Simulation summary

Task: estimate the PET-MAD result for the (101) surface of YNiGa (space group Pnma).
Answer: adsorption energy of whole CO by a learned potential, which relaxed the structures -2.23 eV